DFT results

[HSE06 on r²SCAN geometries] amorphous InGaZnO4 (cooled at 270 K/ps), O atom (bonded to 3 In and 1 Zn at 1.98 to 2.35 Å), defect-free, quenched sample 2 (remark: such values missed their lab check; a learned potential made the glass): ¹⁷O quadrupolar coupling constant C_Q = 2.93 MHz